We ran DFT-r2SCAN on VMn₃Pd₁₂ (P4/mmm) and found that its bulk modulus B is 165 GPa.